r2SCAN+rVV10 run on free-standing (111) slab of monoclinic (P21/c) Hf0.5Zr0.5O2 with 5 cation layers, Hf planes alternating with Zr planes, NH3 coverage: 3 per 49 Å² cell on each face (remark: not checked against measurements) finished: average bond length of 4-fold coordinated surface O = 2.20 Å, average q_Bader of surface O bound to 4 cations = -1.35 e